DFT results

The initial uptake of MoF6 with no inhibitor on Si0.5Ge0.5(100)-(2×1), with one H on each dimer atom versus amorphous Si3N4 with 4.3 NH2 and 4.3 NH per nm² (precursor pressure at the surface 10 Pa) was studied in transition-state theory on optB88-vdW//r²SCAN+rVV10 (no better than guessing on published processes) (remark: r2SCAN+rVV10 missed its lab check on sticking probabilities; first steps on ideal surfaces, not a film's selectivity; one patch of a glass that a learned potential made; the limits are for a further step that takes 1 s or no time; the slab has a lower form; this approach missed its lab check on selectivity; uptake on H-terminated SiGe may be too high), where its lower limit of [log10 R_uptake(H-terminated SiGe) − log10 R_uptake(Si3N4)] at 250 °C equals -8.0, its lower limit of [log10 R_uptake(H-terminated SiGe) − log10 R_uptake(Si3N4)] at 400 °C equals -5.3, its lower limit of [log10 R_uptake(H-terminated SiGe) − log10 R_uptake(Si3N4)] at 550 °C equals -4.8, its log10 relative uptake rate on H-terminated SiGe vs. Si3N4 at 250 °C (upper limit) equals -6.2, its log10 relative uptake rate on H-terminated SiGe vs. Si3N4 at 400 °C (upper limit) equals -4.2 and its log10 relative uptake rate on H-terminated SiGe vs. Si3N4 at 550 °C (upper limit) equals -3.8.